Task: estimate the HSE06+SOC result for the Ge–Ge0.21875Si0.78125 heterointerface grown on Si(001).
Answer: barrier height for electrons going from Ge to Ge0.21875Si0.78125 -0.330 eV, barrier height for holes going from Ge to Ge0.21875Si0.78125 0.830 eV, computed E_g(Ge) 0.455 eV and computed E_g(Ge0.21875Si0.78125) 0.956 eV

Task: estimate the r²SCAN result for Ti3NbC3H (R3m).
Answer: W_adh with Mg(0001) (DFT, r²SCAN) 2.94 J m-2

Q: What does r²SCAN+rVV10 give for F-43m GaAs(110) on Pnma CsPbBr3(010)?
A: The work per unit area to separate the interface into two free surfaces is 0.473 J m-2, the minimum interfacial distance is 2.55 Å and the interface dipole is 0.0412 eV.

Task: estimate the DD-RSH-CAM with spin-orbit coupling result for Cu2GaAlO4 (P2/m).
Answer: computed DD-RSH-CAM minimum direct gap minus fundamental gap 0.13 eV

Task: estimate the r²SCAN+rVV10 with HSE06 band edges result for tetragonal Cu2CdSnTe4 (001) on cubic SrTiO3 (100).
Answer: barrier height for holes going from Cu2CdSnTe4 to SrTiO3 1.72 eV and barrier height for electrons going from SrTiO3 to Cu2CdSnTe4 -1.11 eV

Task: estimate the r²SCAN+rVV10 result for P63/mmc NbSe2(0001) on I4/mmm Pt2Si(101).
Answer: work per unit area to separate the interface into two free surfaces 1.09 J m-2, minimum interfacial distance 2.58 Å and work function difference (NbSe2 minus Pt2Si) 0.750 eV

Q: What does r²SCAN+rVV10 give for TiO2 (100) [P4_2/mnm] on a cubic FeSi (100) substrate?
A: The work per unit area to separate the interface into two free surfaces is 1.38 J m-2, the minimum interfacial distance is 1.74 Å and the interface dipole is 0.657 eV.

Task: estimate the r²SCAN+rVV10 with HSE06 band edges result for trigonal MgCl2 (0001) on trigonal La2O2S (0001).
Answer: barrier height for holes going from MgCl2 to La2O2S -3.40 eV and barrier height for electrons going from La2O2S to MgCl2 -0.484 eV

Task: estimate the r²SCAN+rVV10 result for P-3m1 MgCl2(0001) on Pnma Ca2Sn(001).
Answer: work per unit area to separate the interface into two free surfaces 0.166 J m-2, minimum interfacial distance 3.20 Å and interface dipole -0.708 eV

Task: estimate the r²SCAN+rVV10 with HSE06 band edges result for cubic CaTe (100) on tetragonal SrS2 (100), lattice match 2.
Answer: barrier height for holes going from CaTe to SrS2 0.0176 eV and barrier height for electrons going from SrS2 to CaTe -0.334 eV

Task: estimate the r²SCAN result for the (11-20) surface of HfRe3CoIr3 (P-6m2).
Answer: specific surface energy 2.5 J m-2

Q: What does r²SCAN give for intermetallic NbW9 (#166)?
A: The density is 18.05 g/cm3, the energy relative to competing phases is 1 meV atom⁻¹, the E_coh per atom is 7.84 eV/atom and the density of states at the Fermi level is 0.35 per eV per atom.